compound & space group & system & method & electron-phonon resistivity at 300 K [μΩ·cm] \\
\hline
RuRh & I41/amd & - & DFT-PBEsol & 8.9 \\
MoNi3Zn2 & P4/mmm & - & DFT-PBEsol & 13.5 \\
Ti$_{2}$Ru$_{4}$RhAl$_{3}$ & No. 99 & - & DFT-PBEsol & 16.1 \\
Ba$_{2}$ZrNbO$_{6}$ & No. 225 & under 4 GPa pressure & DFT-r2SCAN & 15.0 \\
ScIrAg$_{6}$ & No. 225 & lattice fixed to that of ScIrRh$_{6}$ & DFT-r2SCAN & 33.8 \\
YPdGe$_{2}$ & No. 166 & - & DFT-r2SCAN & 22.9 \\
MoAgPt & I4mm & on the lattice of MoRhPt & DFT-r2SCAN & 14.4 \\
PtNiCuAl$_{3}$ & No. 156 & uniaxially strained by +1.2% along [1-100] & DFT-PBEsol & 10.1 \\
Nb$_{3}$Mo$_{2}$ & No. 139 & - & DFT-PBEsol & 5.9 \\
ordered Zr$_{0.5}$Ti$_{0.5}$N & No. 123 & - & DFT-PBEsol & 19.2 \\
ordered AgAl$_{0.5}$In$_{0.5}$ & No. 160 & - & DFT-PBEsol & 7.7 \\
MgRh2In & P4/mmm & - & DFT-r2SCAN & 4.2 \\
BaSrGa & No. 216 & - & DFT-PBEsol & 74.8 \\
Nb$_{2}$TaMo$_{4}$ & No. 160 & - & DFT-PBEsol & 5.8 \\
Ag$_{2}$Cu$_{3}$Ge & No. 166 & - & DFT-PBEsol & 11.7 \\
ordered Zr$_{0.5}$Ti$_{0.5}$AgSi$_{2}$ & No. 99 & - & DFT-PBEsol & 36.2 \\